Simulation summary

When interstitial Pt in YAl3N4 [Cm] (an ordered alloy) is calculated with DFT-HSE06 (remark: this charge state isn't settled), the distance from the Pt atom to its nearest neighbour, N (charge +4) is 2.17 Å, the distance from the Pt atom to its nearest neighbour, N (charge +2) is 1.86 Å, the distance from the Pt atom to its nearest neighbour, N (charge +1) is 1.89 Å, the distance from the Pt atom to its nearest neighbour, N (charge 0) is 1.96 Å and the distance from the Pt atom to its nearest neighbour, Al (charge -3) is 2.33 Å.
We ran DD-RSH-CAM on substitutional Pt on the Al site in ScAl7N8 [Cm, no. 8] (atomically ordered alloy, substitution at the 2a Wyckoff site, 4 neighbouring N atoms, average site–N distance 1.91 Å) and found that its distance from the Pt atom to its nearest neighbour, N (charge -3) is 2.08 Å and its displacement of the Pt atom from the lattice site (charge -3) is 0.63 Å.
When a Pt interstitial in GaAl7N8 [Cm, no. 8] (atomically ordered alloy) is calculated with DFT-HSE06, the distance from the Pt atom to its nearest neighbour, N (charge -2) is 2.00 Å.